When Hf2Os4Ir2B (P4/mmm) is calculated with r²SCAN, the net magnetic moment μ is 0.0 μB per atom.
We ran GGA-PBE on CaFe3Ti4O12 (Im-3) and found that its net magnetic moment μ is 0.0 μB per atom.
We ran r2SCAN+U on AlCr2Ta3O12 (I41md) and found that its net magnetic moment μ is 0.0 μB per atom.
We ran r2SCAN+rVV10 on Zr3Cd (P4/mmm) and found that its net magnetic moment μ is 0.0 μB per atom.
When TlCl (Cmcm) is calculated with r2SCAN+rVV10, the net magnetic moment μ is 0.0 μB per atom.
When FeO (Amm2) is calculated with r2SCAN+U, the net magnetic moment μ is 0.0 μB per atom.
We ran r²SCAN on KNaAg2(CO3)2 (Cm) and found that its net magnetic moment μ is 0.0 μB per atom.
We ran r2SCAN+D4 on Hg7O6F2 (C2) and found that its net magnetic moment μ is 0.0 μB per atom.
When 1T-HfSe2 (P-3m1) is calculated with r²SCAN, the net magnetic moment μ is 0.0 μB per atom.
When Ca2FeO3Br (P4/nmm) is calculated with r²SCAN, the net magnetic moment μ is 0.0 μB per atom.
We ran r²SCAN on Ba3Cu2Cd4Ge6 (I4/mmm) and found that its net magnetic moment μ is 0.0 μB per atom.
We ran GGA-PBE on LaOsC2 (Amm2) and found that its net magnetic moment μ is 0.0 μB per atom.